Within LDA, a 2D slab of yttrium tribromide (YBr3) (space group R-3) (layer count 4) is found to have an ionisation energy of 7.47 eV.
a (10-10)-oriented Sc2ZrO surface (space group P63/mmc) (thickness t = 10.9 Å) was studied in LDA (remark: doubtful: it includes the strain energy of another functional's geometry), where its surface energy per unit area equals 1.84 J/m^2.
A Ge-on-Ga substitution (next to 6 Cr, 4 Ga and 4 Mn) in Cr3MnGa2 (space group P4mm) (1 of 8 replaced) was studied in LDA, where its D(E) averaged from about 0.4 eV below to about 0.4 eV above E_F equals 0.820 states/eV per atom.
a (110)-oriented Nb5Cr4Fe surface (space group P4/mmm) (thickness t = 8.6 Å) was studied in r2SCAN+rVV10, where its D(E) averaged from about 0.2 eV below to about 0.2 eV above E_F equals 0.889 states/eV per atom, its spin polarization ratio near the Fermi energy equals -21.19 % and its highest spin moment of any atom equals 2.864 Bohr magnetons.
Within HSE06, a neutral S self-interstitial in Y4InS2 (space group P21/m) (28-atom cell, μ_i = μ_i(pure element)) (remark: doubtful: it includes the strain energy of another functional's geometry) is found to have a formation energy E_f of -2.05 eV.
A neutral Mg vacancy (site 1 of 2) in Mg3La4 (space group Cmmm) (28-atom cell) was studied in HSE06, where its D(E) averaged from about 0.4 eV below to about 0.4 eV above E_F equals 1.078 states/eV per atom.
Within r2SCAN+rVV10, K substituting for Zr in reidite (ZrSiO4) (space group I41/a) (1 in 4) is found to have a net μ_spin per cell of 3 Bohr magnetons and a highest spin moment of any atom of 0.416 Bohr magnetons.
An Ag-on-Ni substitution in SrNi2Zn3 (space group P6/mmm) (1 of 12 replaced) was studied in HSE06, where its substitution energy E_sub equals 0.23 eV.
Ti3Ir2Pt (space group P4/mmm) was studied in r2SCAN, where its cell length a equals 2.889 Å, its lattice constant c equals 10.82 Å, its mass density equals 13.30 g/cc, its nearest-neighbor distance averaged over all atoms equals 2.707 Å and its shortest interatomic distance equals 2.687 Å.
A neutral O interstitial in Ca3STe2 (space group P-3m1) (24-atom cell, from the pure elements) was studied in r2SCAN (remark: doubtful), where its formation energy E_f equals -1.17 eV.
Within HSE12s, a (11-20)-oriented YAgAl surface (space group P-6m2) (thickness t = 11.4 Å) (remark: doubtful: the cells may differ in a second way, such as a distortion that only some of them made, so their differences needn't come from the stated change) is found to have a D(E) averaged from about 0.2 eV below to about 0.2 eV above E_F of 0.560 states/eV per atom.
Within vdW-DF3-opt2, AgAlSe2 (space group P42/m) (remark: doubtful: it includes the strain energy of another functional's geometry) is found to have a ΔH_f of -0.52 eV atom⁻¹.
PdNi4Cu4 (space group I4/mmm) was studied in optPBE-vdW, where its net spin moment equals 0.12 Bohr magnetons per atom.
Within HSE06, the (11-20) surface of CdZnSe2 (space group R3m) (4.1 Å film) is found to have a conduction band minimum below the vacuum level of 3.37 eV.
a (110)-oriented MnCoCdSi surface (space group P4mm) (thickness t = 5.8 Å) was studied in PBEsol, where its surface energy per unit area equals 1.74 J/m^2.
Within HSE06+D3, Ti2SnPtSe8 (space group C2/m) is found to have a calculated min. direct gap of 0.949 eV.
Within LDA, a neutral Se vacancy (next to 1 Ge, 2 In and 1 Sn) in SnGeIn4Se8 (space group R3m) (calculated in a cell of 28 atoms) is found to have a D(E) averaged from about 0.4 eV below to about 0.4 eV above E_F of 0.258 states/eV per atom.
Within PBEsol, a neutral C vacancy in Si5CGe4 (space group I-4) (40-atom cell) is found to have a calculated electronic gap between occupied and empty levels of 0.000 eV.
Nb2CrRuN2 (space group P4mm) was studied in r2SCAN, where its D(E) averaged from about 0.4 eV below to about 0.4 eV above E_F equals 0.671 states/eV per atom.
A neutral Sc self-interstitial in Sc6Sb2P (space group P-62m) (27-atom cell, μ_i = μ_i(pure element)) was studied in PBEsol, where its formation energy E_f equals 3.19 eV.
potassium nitrite (KNO2) (space group P21/c) was studied in LDA, where its calculated energy gap equals 2.57 eV.
A neutral Pt vacancy in BaPtAl6 (space group P4/mmm) (32-atom cell, from the pure elements) was studied in PBEsol, where its formation energy E_f equals 4.10 eV.
Within HSE06, neutral Nb on the Ta site in ordered Ta0.5Nb0.5W3 (space group Cmmm) (calculated in a cell of 32 atoms) is found to have a D(E) averaged from about 0.4 eV below to about 0.4 eV above E_F of 0.336 states/eV per atom.
Within HSE06, the (110) surface of Hf5NbRh4 (space group P4/mmm) (4.7 Å film) is found to have an electron work function of 3.95 eV.
Cs3Au2Br (space group P4/mmm) was studied in LDA, where its calculated energy gap equals 1.57 eV.
a (110)-oriented Hf5CoZn4 surface (space group P4/mmm) (thickness t = 9.1 Å) was studied in r2SCAN+rVV10 (remark: doubtful: it includes the strain energy of another functional's geometry), where its surface energy per unit area equals 2.14 J/m^2.
Within HSE06, Ni3Cu3S8 (space group R-3m) is found to have a D(E) averaged from about 0.4 eV below to about 0.4 eV above E_F of 0.461 states/eV per atom.
Within vdW-DF-cx, a neutral P vacancy (site 1 of 4) in ordered In0.25Al0.75P (space group R3m) (32-atom cell, μ_i = μ_i(pure element)) (remark: doubtful: it includes the strain energy of another functional's geometry) is found to have a formation energy E_f of 2.21 eV.
Within GFN1-xTB (tight binding), SiGe2 (space group C2221) is found to have a V/N of 21.6 Å3/atom.
a (110)-oriented RuNi3Al4 surface (space group P4/mmm) (thickness t = 8.3 Å) was studied in PBEsol, where its electron work function equals 4.85 eV.
Within r2SCAN+rVV10+SOC, LaRuPdSi2 (space group I-4m2) is found to have a D(E) averaged from about 0.4 eV below to about 0.4 eV above E_F of 0.521 states/eV per atom.
Within BEEF-vdW, a sheet of TaCoTe2 (space group P21/c) (2 layers) is found to have an electron work function of 4.62 eV.